{"formula": "anti-CdI2-type dititanium oxide", "sg": "P-3m1", "xc": "DFT-r2SCAN", "formation enthalpy [eV/atom]": -1.98}
{"formula": "LiMoS2", "sg": "P-1", "xc": "DFT-r2SCAN", "formation enthalpy [eV/atom]": -1.14}
{"formula": "Sn3O4 (tritin tetroxide)", "sg": "Pnma", "xc": "DFT-r2SCAN", "formation enthalpy [eV/atom]": -1.57}
{"formula": "NbN (niobium nitride)", "sg": "I41md", "xc": "DFT-r2SCAN", "formation enthalpy [eV/atom]": -1.30, "measured": "NbN (phase not stated): formation enthalpy -56.2 kcal/mol, or -1.22 eV/atom (298 K)"}
{"formula": "In4SiP", "sg": "P-3m1", "xc": "DFT-PBEsol", "formation enthalpy [eV/atom]": -0.02}
{"formula": "NaLaGeI3Br3", "sg": "P3", "xc": "DFT-PBE", "formation enthalpy [eV/atom]": -1.22}
{"formula": "ThOsP", "sg": "I41md", "xc": "DFT-r2SCAN", "formation enthalpy [eV/atom]": -0.96}
{"formula": "Na4Ti2Se3S3", "sg": "P1", "xc": "r²SCAN+rVV10", "formation enthalpy [eV/atom]": -1.42}
{"formula": "Ti3H4Se8", "sg": "P-1", "xc": "r²SCAN+D4", "formation enthalpy [eV/atom]": -0.75}
{"formula": "Li3Rh2H6", "sg": "I4/mmm", "xc": "DFT-r2SCAN", "formation enthalpy [eV/atom]": -0.38}
{"formula": "Ba2TaSbO6", "sg": "R3", "xc": "DFT-HSE06", "formation enthalpy [eV/atom]": -2.56}
{"formula": "Li2AgAl2", "sg": "R-3m", "xc": "DFT-r2SCAN", "formation enthalpy [eV/atom]": -0.23}
{"formula": "BaAuTl2Bi", "sg": "I4mm", "xc": "DFT-r2SCAN", "formation enthalpy [eV/atom]": -0.49}
{"formula": "Ba2SnP2F2", "sg": "P-4m2", "xc": "BEEF-vdW", "formation enthalpy [eV/atom]": -2.05}
{"formula": "Ta5NiH4", "sg": "P-4m2", "xc": "DFT-r2SCAN", "formation enthalpy [eV/atom]": -0.11}
{"formula": "Mg4Rh3Sb", "sg": "Im-3m", "xc": "DFT-r2SCAN", "formation enthalpy [eV/atom]": -0.34}
{"formula": "Ba2Y5Mg6", "sg": "I4/mmm", "xc": "DFT-r2SCAN", "formation enthalpy [eV/atom]": -0.06}
{"formula": "Ba2Zn", "sg": "I4/mmm", "xc": "r²SCAN+rVV10", "formation enthalpy [eV/atom]": -0.14}
{"formula": "Y2O2(O2)", "sg": "P21/c", "xc": "r²SCAN+rVV10", "formation enthalpy [eV/atom]": -3.27}
{"formula": "Li2Ti4N5", "sg": "P-3m1", "xc": "DFT-PBEsol", "formation enthalpy [eV/atom]": -1.57}
{"formula": "TaNb3B4O16", "sg": "P-4m2", "xc": "DFT-r2SCAN", "formation enthalpy [eV/atom]": -2.83}
{"formula": "GaF", "sg": "P4/nmm", "xc": "r²SCAN+rVV10", "formation enthalpy [eV/atom]": -1.65}
{"formula": "KGeSiH", "sg": "P3m1", "xc": "DFT-r2SCAN", "formation enthalpy [eV/atom]": -0.15}
{"formula": "Cd2ZnTeO6", "sg": "P21/c", "xc": "r²SCAN+rVV10", "formation enthalpy [eV/atom]": -1.42}